First-principles data

BeHgS2 (I-42d), (110) surface, 7.7 Å film / HSE06 / ionization energy: 6.74 eV
LaNiO3 (C2/c), (010) surface, 5.4 Å film / r2SCAN / net moment: 0.20 μB/atom
BaRhSbO6 (P312) / PBEsol / bulk modulus: 93 GPa
BaAg₂Ge₂, (100)-oriented film, ca. 9 Å thick, outermost silver exchanged for gold / optPBE-vdW / calculated band gap: 0.00 eV
chalcopyrite silver gallium selenide, gold at the gallium position (AuGa), on 1 of 8 sublattice sites / LDA / largest spin moment on one atom: 0.000 μB
Ga₃Al₃B₂P₈ (No. 160) / PET-OMat-S (machine-learned potential) / bulk modulus: 89 GPa
Ta₄SnC₂As (No. 187), tungsten at the tantalum position (WTa) (site 1 of 2), on 1 of 16 sublattice sites / rev-vdW-DF2 / density of states within about 0.4 eV of the Fermi level: 0.397 states/eV per atom
MoIrSi (No. 62), neutral molybdenum on the iridium site (MoIr), supercell of 24 atoms / revTPSS / density of states within about 0.4 eV of the Fermi level: 0.656 states/eV per atom